1. Sr2CdBr6 (No. 14): r²SCAN+rVV10 bulk elastic modulus 27 GPa
2. Cu2GaAlTe4 (No. 82): Boltzmann equation in r²SCAN+rVV10 fractional contribution of intermode tunnelling to κph at T = 300 K from the phonon Boltzmann equation in r2SCAN 1.00 %, ratio of largest to smallest principal lattice thermal conductivity at 300 K from the phonon Boltzmann equation at the r²SCAN level 1.02, κ_lat along the lowest-conductivity axis (T = 300 K, BTE, r²SCAN) 12.09 W/m-K, mean relative spectral width of the phonon modes at 300 K from Boltzmann transport theory at the r²SCAN level 1.00 %, average lattice thermal conductivity at 300 K from the Boltzmann transport equation with r2SCAN 12.25 W/m-K
3. calcium metastannate(010) (No. 62): DFT-r2SCAN surface energy 1.39 J m-2
4. phenacite-type trigermanium tetranitride, temperature: 300, mass of: Ge, mass: 28.1: Boltzmann equation in r²SCAN, with Ge's mass set to 28.1 share of κ_lat due to interband phonon tunnelling at 300 K (r2SCAN, Boltzmann equation, mass substitution on one element) 0.33 %, four-phonon contribution to the total scattering rate of heat-carrying phonons at 300 K with one element's mass modified (BTE, r2SCAN) 5.8 %, phonon MFP at 50% κL accumulation at 300 K from the r2SCAN BTE with the atomic mass of one element modified 136.5 nm, κL along a at 300 K (BTE, r2SCAN, one element's mass modified) 50.76 W/m-K, κL along b at 300 K (r2SCAN, phonon BTE, modified mass for one element) 50.76 W/m-K, phonon thermal conductivity in the c direction at 300 K from the BTE with r2SCAN force constants and one element assigned a different mass 135.78 W/m-K